{"compound": "MgZnSi2N4", "space_group": "P2_1", "system": "+1.5% biaxial strain in the (001) plane", "method": "HSE06@PBE", "theoretical smallest direct gap [eV]": 5.265}